DFT results

formula, space group, case, experiment, theory, WF [eV]
La2YO3, P-3m1, (10-12) surface, -, r2SCAN+rVV10, 2.67
NbIr2, I41/amd, (114) surface, -, r2SCAN, 4.73
Sc2Co5B4(010) surface, "Fmmm, #69", ISPIN = 1, -, r2SCAN, 3.67
NbIrGe(112) surface, "Pnma, #62", -, -, r2SCAN, 4.69
B1 LaS(100) surface, -, -, "LaS (phase not stated): work function = 4.15 eV (1700 K, thermionic emission)", PBEsol, 2.29
ScMgAl2(111) surface, "P4/mmm, #123", -, -, r2SCAN+rVV10, 3.99
Ti5Hg2C3(01-12) surface, "R-3m, #166", -, -, PBEsol, 4.08
Pd2PtCd, Cmmm, (001) surface, -, r2SCAN, 4.50
Pd5InAl2, Cmmm, (010) surface, -, r2SCAN, 4.23
cubic Laves phase LaAl2(311) surface, -, -, -, r2SCAN+rVV10, 3.30
Nd3Cu4Ge4(011) surface, "Immm, #71", -, -, r2SCAN, 3.46
Ti4Rh3(3-2-12) surface, "R-3, #148", -, -, r2SCAN, 4.27